monoclinic Mo₂OF₈ [C2/m]
functional: HSE
electronic part of the relative permittivity (ε_el): 3.54
index of refraction (n): 1.88
n_max − n_min: 0.907
reflectivity below the band gap: 0.094
α_el: 17.9 Å³ per formula unit

tetragonal lanthanum oxybromide [P4/nmm]
functional: r²SCAN
electronic part of the relative permittivity (ε_el): 4.30
ionic dielectric constant ε_ion: 10.3
index of refraction (n): 2.07
n_max − n_min: 0.075
reflectivity below the band gap: 0.122
α_el: 8.20 Å³ per formula unit
experiment: LaOBr (tetragonal, P4/nmm): refractive index 2 (Tb- or Tm-doped phosphor)

Ba4Sb2O9 [P63/m]
functional: r²SCAN
electronic part of the relative permittivity (ε_el): 3.50
ionic dielectric constant ε_ion: 11.5
index of refraction (n): 1.87
n_max − n_min: 0.045
reflectivity below the band gap: 0.092
α_el: 28.8 Å³ per formula unit

triclinic ZnGaAlTe₂Se₂ [P1]
functional: r2SCAN and r2SCAN+rVV10
electronic part of the relative permittivity (ε_el): 7.26
ionic dielectric constant ε_ion: 2.68
index of refraction (n): 2.69
n_max − n_min: 0.089
reflectivity below the band gap: 0.210
α_el: 30.5 Å³ per formula unit

hexagonal Nd₃CuSiS₇ [P6₃]
functional: HSE
electronic part of the relative permittivity (ε_el): 6.39
index of refraction (n): 2.53
n_max − n_min: 0.058
reflectivity below the band gap: 0.188
α_el: 39.9 Å³ per formula unit

rhombohedral Mg₅Ni₃O₈ [R3̄m]
functional: r2SCAN+U and HSE06
electronic part of the relative permittivity (ε_el): 3.57
ionic dielectric constant ε_ion: 6.54
index of refraction (n): 1.89
n_max − n_min: 0.013
reflectivity below the band gap: 0.095
α_el: 16.3 Å³ per formula unit

orthorhombic Na₂(H₂SeO₃)(SeO₄)·H₂O [Cmc2₁]
functional: HSE
electronic part of the relative permittivity (ε_el): 2.49
index of refraction (n): 1.58
n_max − n_min: 0.040
reflectivity below the band gap: 0.050
α_el: 14.5 Å³ per formula unit

monoclinic MnZrSe₃ [P2₁/m]
functional: r2SCAN+rVV10 and PBEsol+U
electronic part of the relative permittivity (ε_el): 14.8
ionic dielectric constant ε_ion: 25.0
index of refraction (n): 3.85
n_max − n_min: 0.755
reflectivity below the band gap: 0.346
α_el: 22.9 Å³ per formula unit